DFT results

monoclinic Ga4 Ir2 Mn1 (C2/m) was studied in DFT-HSE06, where its near-Fermi-level density of states (DOS, window half-width ≈ 0.4 eV) equals 0.226 states/eV per atom, its spin polarization near the Fermi level equals -24.50 % and its largest atomic spin magnetic moment equals 4.072 μ_B.

Within DFT-r2SCAN, ScCoP (Pnma) is found to have a formation energy from the elements of -1.15 eV per atom.

Within r²SCAN+SOC, the point defect Si_Ga (3-fold site) in tetragonal Ga6 Sr1 (P4/mmm) (site fraction 1/24) is found to have a near-Fermi-level density of states (DOS, window half-width ≈ 0.4 eV) of 0.263 states/eV per atom.

The point defect Sb_Zn (site 2 of 3) in 6H-zinc sulfide (site fraction 1/18) was studied in DFT (LDA), where its total magnetization of the cell equals 1 μ_B and its largest atomic spin magnetic moment equals 0.679 μ_B.

Within DFT (LDA), the neutral point defect V_Hf (15-fold site) in monoclinic Hf2 Ru1 Si2 (C2/m) (30 atoms per supercell, pure elements as reference) (remark: doubtful: it includes the strain energy of another functional's geometry) is found to have an E_form of 4.22 eV.

Within optPBE-vdW, a thin (010)-oriented layer of Al1 Zn1 Zr2 (around 8 Å in thickness, indices relative to the ordered structure's axes, outermost Al exchanged for Mg) is found to have a near-Fermi-level density of states (DOS, window half-width ≈ 0.2 eV) of 1.293 states/eV per atom.

The (001) surface of In2Al (C2/c) (8.9 Å film) was studied in DFT-r2SCAN, where its average nearest-neighbor distance equals 2.877 Å, its film thickness (nucleus to nucleus) equals 7.286 Å and its minimum nearest-neighbour distance equals 2.714 Å.

Within DFT-HSE06, the neutral point defect Mg_Au (site 1 of 2) in tetragonal Ag1 Au2 Mg2 Sc2 Zn1 (P-4m2) (32 atoms/cell) is found to have a near-Fermi-level density of states (DOS, window half-width ≈ 0.4 eV) of 0.425 states/eV per atom.